Computed values

[DFT (r2SCAN)] N_O near the Al2SiO5/GaN(0001) interface, 0.8 Å into the amorphous Al2SiO5 from interface 1, the Ga face, (0001), of GaN against Al2SiO5, at a site bonded to 2 Al + 1 Ga (remark: one site in one model; shallow levels aren't counted): equilibrium trap charge state with the Fermi level at Ev of GaN = 2 e, most stable defect charge when the Fermi energy is at the bottom of the GaN conduction band = -1 e